Calculated properties

compound  case  functional  remark  minimum adsorbate–surface O–Mo distance [Å]  adsorbate C–H bond length [Å]  adsorbate C–O bond length [Å]
CH3O adsorbed on Mo(110) precovered with 2.3 acac per nm²  1.75 nm² cell, acac: acetylacetonate  rev-vdW-DF2  the layer has a lower arrangement that the search missed  2.11  1.10  1.43